Within DFT-r2SCAN, a tin-for-indium substitution (Sn_{In}) (site 3 of 3) in In3Al3AsSb5 in Pmm2 (1 in 6) is found to have a unit-cell edge length a of 4.424 Å, a cell length b of 4.509 Å, a c of 18.83 Å, a mean dopant-site bond length (CN = 4) of 2.800 Å and a ΔV/V (per-atom volumes) of 1.012 %.
Within DFT-PBE, Si2CGe in Pmm2 is found to have a unit-cell edge length a of 3.478 Å, a cell length b of 3.576 Å and a c of 5.113 Å.